Calculated properties

Formula & Case & Functional & Remark & Segregation energy from the film's middle (negative if favorable) [eV per Ce] \\
\hline
M-phase (P21/c) HfO$_2$ (001) film with 6 layers of metal ions and vacuum on both sides & unpassivated slab, 2×1 in-plane supercell, 1 Ce in place of Hf per 53 Å², dopants in the outermost cation plane & r2SCAN on r2SCAN+rVV10 geometries & the same calculation in r2SCAN+rVV10 missed its lab check & -1.360 \\